{"compound": "zinc-blende SiGe", "space_group": "F-43m", "system": "Au on Si's site, an ordered alloy, charge 0, spin 1/2, about Cs symmetry, nucleus: Si with 4 Ge at 2.40 to 2.42 Å, 4.5 Å from the atom with the most spin, mean of 2 alike", "method": "DD-PBE0 on HSE06 geometries", "remark": "not the lowest state that a search found; the ground state is unsure; sensitive to the k-mesh", "net spin on the atom (in its Voronoi cell) [electrons]": 0.013}
{"compound": "diamond-cubic Ge", "space_group": "Fd-3m", "system": "Hg on Ge's site, at the measured lattice, charge -1, spin 1/2, about Cs symmetry, nucleus: Ge with 3 Ge at 2.42 to 2.43 Å and 1 Hg at 2.50 Å, 4.13 Å from the atom with the most spin", "method": "PBEsol on HSE06 geometries", "remark": "probably depends on the cell's size; sensitive to the k-mesh", "net spin on the atom (in its Voronoi cell) [electrons]": 0.007}
{"compound": "monoclinic HfO₂", "system": "W substitutional on Hf complexed with a S substitutional on O, charge 0, spin 1, on the O site with 3 Hf at a mean 2.08 Å, about C1 symmetry, nucleus: Hf with 7 O at 2.04 to 2.26 Å, 3.35 Å from the atom with the most spin", "method": "HSE06 hybrid DFT", "net spin on the atom (in its Voronoi cell) [electrons]": 0.004, "net d spin on the atom (in its PAW sphere) [electrons]": 0.004}
{"compound": "monoclinic ZrO₂", "system": "O interstitial complexed with a Hf substitutional on Zr, charge -1, spin 1/2, about C1 symmetry, nucleus: Hf with 7 O at 2.05 to 2.26 Å, part of the defect, 3.23 Å from the atom with the most spin", "method": "PBEsol on HSE06 geometries", "remark": "this charge is never the stable one", "net spin on the atom (in its Voronoi cell) [electrons]": -0.003}
{"compound": "ZrHfO₄", "space_group": "Pc", "system": "W substitutional on Hf complexed with an Al substitutional on Zr, polar orthorhombic phase, Hf and Zr in alternate (001) planes, charge -1, spin 1, about C1 symmetry, nucleus: Hf with 7 O at 2.05 to 2.24 Å, 3.46 Å from the atom with the most spin", "method": "HSE06 hybrid DFT", "net spin on the atom (in its Voronoi cell) [electrons]": 0.003, "net d spin on the atom (in its PAW sphere) [electrons]": 0.002}
{"compound": "4H-SiC", "system": "P substitutional on C complexed with a Mg substitutional on Si, 4H polytype, charge 0, spin 1/2, on the quasi-cubic site of C and the quasi-cubic site of Si, about Cs symmetry, nucleus: C with 4 Si at 1.88 to 1.90 Å, 2.83 Å from the atom with the most spin, mean of 2 alike", "method": "r²SCAN on HSE06 geometries", "net spin on the atom (in its Voronoi cell) [electrons]": 0.061}
{"compound": "cassiterite (SnO₂)", "system": "N substitutional on O complexed with a N substitutional on O, charge +1, spin 1/2, about C1 symmetry, nucleus: Sn with 5 O at 2.05 to 2.10 Å and 1 N at 2.17 Å, 2.95 Å from the atom with the most spin", "method": "HSE06 hybrid DFT", "remark": "this charge is never the stable one", "net spin on the atom (in its Voronoi cell) [electrons]": 0.017, "net s spin on the atom (in its PAW sphere) [electrons]": 0.010, "net p spin on the atom (in its PAW sphere) [electrons]": 0.010, "net d spin on the atom (in its PAW sphere) [electrons]": 0.007, "net f spin on the atom (in its PAW sphere) [electrons]": 0.001}
{"compound": "zircon (ZrSiO₄)", "system": "H in an interstitial position complexed with a P substitutional on Si, charge -1, spin 1/2, about C1 symmetry, nucleus: O with 1 Si at 1.61 Å and 2 Zr at 2.19 to 2.23 Å, 2.23 Å from the atom with the most spin", "method": "r²SCAN on HSE06 geometries", "remark": "this charge is never the stable one", "net spin on the atom (in its Voronoi cell) [electrons]": 0.032}
{"compound": "HfSiO4", "space_group": "I41/amd", "system": "Al on Si's site next to interstitial H, charge +1, spin 1/2, about C1 symmetry, nucleus: Hf with 8 O at 2.05 to 2.31 Å, 2.2 Å from the atom with the most spin", "method": "DD-PBE0 on HSE06 geometries", "net spin on the atom (in its Voronoi cell) [electrons]": -0.009}
{"compound": "diamond cubic Si", "space_group": "Fd-3m", "system": "Au on Si's site next to interstitial Cr, charge 0, spin 3/2, about C3v symmetry, nucleus: Si with 4 Si at 2.32 to 2.35 Å, 4.83 Å from the atom with the most spin, mean of 3 alike", "method": "r²SCAN on HSE06 geometries", "remark": "may be spin-contaminated; sensitive to the k-mesh", "net spin on the atom (in its Voronoi cell) [electrons]": 0.008}
{"compound": "hexagonal La2O3", "space_group": "P-3m1", "system": "C on O's site, charge 0, spin 1, on the O site with 6 La at a mean 2.73 Å, about C2h symmetry, nucleus: La with 6 O at 2.34 to 2.76 Å and 1 C at 2.79 Å, 2.79 Å from the atom with the most spin, mean of 4 alike", "method": "HSE06 hybrid DFT", "net spin on the atom (in its Voronoi cell) [electrons]": 0.044, "net s spin on the atom (in its PAW sphere) [electrons]": 0.003, "net p spin on the atom (in its PAW sphere) [electrons]": 0.011, "net d spin on the atom (in its PAW sphere) [electrons]": 0.010, "net f spin on the atom (in its PAW sphere) [electrons]": 0.006}